The (110) surface of AgGaTe2 (space group I-42d) (8.9 Å film) was studied in HSE06@PBE, where its ionization potential (IP) equals 5.61 eV.
Within PBEsol, wurtzite lithium bromide (10-10) (film thickness 10.7 Å) is found to have an ionization potential (IP) of 7.08 eV.
monoclinic Al$_2$GeSiO$_7$ (010) (space group Cm, #8) (film thickness 7.8 Å) was studied in PBEsol, where its ionization potential (IP) equals 7.41 eV.
Within PBE+D3(BJ), a sheet of Ga2TeSe (space group Cm) (2 layers) (remark: doubtful) is found to have an ionization potential (IP) of 5.31 eV.